* ZrSnO4 (Cmmm), -3% equibiaxial strain in (010): HSE06 calculated electronic band gap 4.33 eV
* HfZr2NbO8 (Pmm2): PBE (remark: doubtful) density of states N(E) averaged over approximately E_F ± 0.4 eV 0.257 states/eV per atom
* Ca2AsH (P-6m2), at a pressure of 6 GPa: PBEsol CBM effective mass 1.36 m0
* Ge5SnN8 (Pm), +1% equibiaxial strain in (100): r²SCAN CBM effective mass 0.22 m0